DFT results

Q: What does DFT-r2SCAN give for Y3HfO6 (P21/m)?
A: The shear modulus is 54 GPa and the modulus of elasticity is 146 GPa.

Q: What does DFT-r2SCAN give for PrCo4B (P6/mmm)?
A: The shear modulus is 70 GPa and the modulus of elasticity is 182 GPa.

Q: What does DFT-r2SCAN give for Nb4CoGe (P4/mcc)?
A: The shear modulus is 106 GPa and the modulus of elasticity is 269 GPa.

Q: What does r2SCAN+rVV10 give for Sc7AsS5 (Cmcm)?
A: The shear modulus is 57 GPa and the modulus of elasticity is 146 GPa.